Calculated properties

compound	space group	case	method	computed smallest valence-to-conduction band gap at the same k-point [eV]
HfTi3O8	C2/m	+1.6% [001] uniaxial strain	r²SCAN+D3(BJ)	2.317
MgSn3Cd2O6	P4mm	pressurized to 3 GPa	HSE06@PBE	1.495
Sn2Si3Ge5	I-4m2	-	B3LYP	1.130
ZrSiC2	R3m	+3% (0001) biaxial strain	GLLB-SC	2.318